Computed values

Crystal, Symmetry, System, Theory, Remark, Surface energy [J/m²]
Sr4Mg3Ag, P4/mmm, "(110) surface, 14.3 Å film", vdW-DF3-opt2, doubtful: it includes the strain energy of another functional's geometry, 0.58
Mg5Bi, P-62m, "(10-10) surface, 19.2 Å film", AM05, doubtful: it includes the strain energy of another functional's geometry, 0.81
Y3CoTe, P21/m, "(010) surface, 9.7 Å film", HSE, doubtful: it includes the strain energy of another functional's geometry, 1.07
Sr8RhAu2, C2/m, "(010) facet, 9.6 Å film", r²SCAN, -, 0.40
CaCuBi, P6_3mc, "(10-10) facet, 8.0 Å film", GGA-PBEsol, -, 1.00
ScHfTaO6, P4_2nm, "(100) facet, 4.8 Å film", GGA-PBEsol, -, 1.18
LiSb3O4Cl2, Amm2, "(110) facet, 5.6 Å film", PBEsol+D3, doubtful: it includes the strain energy of another functional's geometry, 0.82
pyroxene CaZnGe2O6, -, "(001) facet, 10.5 Å film", HSE, -, 0.82